DFT results

| Formula | System | Theory | Remark | dNN(Co–C) at q = -1 [Å] | off-center displacement of Co (charge state -1) [Å] |
|---|---|---|---|---|---|
| 4H-SiC | Co on the Si site (CoSi), 2b site, CN = 4 (C), d_avg = 1.89 Å | DFT-r2SCAN | this charge state isn't settled | 1.95 | 0.01 |